Calculated properties

HISS predicts that interstitial H next to interstitial O in monoclinic HfO2 (P21/c) (net spin 1 μB at charge -2 and 0 μB at charge -3, in a metastable form at charge -3) (remark: one charge is never the lowest (negative U); the pair isn't bound at some charges; this method missed its lab check) has a triple acceptor level (2-/3-) above E_v of 4.23 eV and a triple acceptor level (2-/3-) below E_c of 2.35 eV.